With DFT-HSE06, we obtain for oxygen vacancy with incorporated hydrogen near the interface between amorphous La₂O₃ and the amorphous HfO₂ beneath it (in the amorphous HfO₂, 0.5 Å away from interface 1) (remark: one site in one model; shallow levels aren't counted; the passivant doesn't stay bonded at the defect; includes a wider rearrangement of the stack) a stable charge state q at EF = EV (amorphous La₂O₃) of 3 e and a thermodynamically stable charge state for EF at the a-La₂O₃ CBM of -1 e.